Calculated properties

crystal, system, functional, remark, net Si atom uptake per ALD cycle at 300 °C [atoms/nm²], net Ti atom uptake per ALD cycle at 300 °C [atoms/nm²]
two-step thermal ALD of TiSi₂ (TiI₄ → SiH₃CH₃) on the Si-terminated (021) face of C49-TiSi₂ (axis convention a < c < b), "doses: 10 Pa for 2 s then 100 Pa for 10 s, with 5 s purges", a mean-field microkinetic model on r2SCAN+rVV10//rev-vdW-DF2 (worse than guessing on published processes), "this model missed its lab check; saturation is unsure, as dense layers rebuild the surface; no growth of TiSi2, with solid C favoured; that may be false, as this functional puts deposition too far uphill; not yet steady", 0.00, 0.00